Computed values

triclinic ordered KAsSe1.5S0.5 in #1 by r2SCAN+rVV10 => hole mass (at 18° from c) 1.2 m_e, hole mass (at 13° from a) 3.3 m_e, hole mass (at 14° from the normal to the ac plane) 14 m_e
monoclinic CsNbCl6 (caesium hexachloroniobate(V)) in #15 by r2SCAN+rVV10 => hole mass (at 11° from [101]) 5.3 m_e, hole mass (along b) 11 m_e, hole mass (at 12° from [10−1]) 11 m_e
monoclinic GaHTe in #8 by r2SCAN+rVV10 => hole mass (at 5° from c) 1.6 m_e, hole mass (along b) 2.2 m_e, hole mass (at 5° from the normal to the bc plane) 2.3 m_e
monoclinic C21H15BrO in #9 by r2SCAN+rVV10 => hole mass (at 9° from c) 40 m_e, hole mass (at 9° from the normal to the bc plane) 50 m_e
rhombohedral Ba2SrCo2O6 in #166 by r2SCAN+U => hole mass (in the ab plane) 1.6 m_e
C26H30N8O6S2 in P-1 by r2SCAN+rVV10 => hole mass (along a) 13 m_e
rhombohedral LaGaF6 in #166 by r2SCAN => hole mass (in the ab plane) 1.9 m_e, hole mass (along c) 12 m_e
monoclinic Sb2AsP in #8 by r2SCAN+rVV10 => hole mass (along c) 0.11 m_e, hole mass (along b) 0.16 m_e, hole mass (normal to the bc plane) 2.7 m_e
CoAsTe in Pbca by r2SCAN => hole mass (along c) 0.39 m_e, hole mass (along a) 0.58 m_e, hole mass (along b) 1.1 m_e
monoclinic Cd2P2Se6 (cadmium phosphorus triselenide) in #12 by r2SCAN+rVV10 => hole mass (along b) 0.51 m_e, hole mass (at 9° from the normal to the bc plane) 0.59 m_e, hole mass (at 9° from c) 3.3 m_e
hexagonal Rb2Ni3S4 in #194 by r2SCAN => hole mass (in the ab plane) 1.7 m_e
hexagonal LuScO3 (lutetium scandium oxide) in #194 by r2SCAN => hole mass (in the ab plane) 2.4 m_e, hole mass (along c) 0.76 m_e
orthorhombic PbZrO3 (lead(II) zirconate) in #32 by r2SCAN => hole mass (along b) 0.71 m_e, hole mass (along a) 0.85 m_e, hole mass (along c) 1.0 m_e
defect chalcopyrite ZnGa2Te4 in I-4 by r2SCAN+rVV10 => hole mass (in the ab plane) 0.48 m_e, hole mass (along c) 0.54 m_e
orthorhombic BaCaPb in #62 by r2SCAN => hole mass (along a) 0.52 m_e, hole mass (along b) 0.59 m_e, hole mass (along c) 4.0 m_e
rhombohedral CsReF6 in #148 by r2SCAN => hole mass (in the ab plane) 44 m_e, hole mass (along c) 44 m_e